Simulation summary

HSE06 + spin-orbit coupling gives electrons in Ta<sub>6</sub>Sr<sub>3</sub>Si<sub>4</sub>O<sub>26</sub> (P-62m) a max. power factor/τ (T = 300 K) of 16 ×10¹⁰ W/(m K² s), a max. power factor/τ (T = 600 K) of 24 ×10¹⁰ W/(m K² s) and a max. power factor/τ (T = 900 K) of 35 ×10¹⁰ W/(m K² s).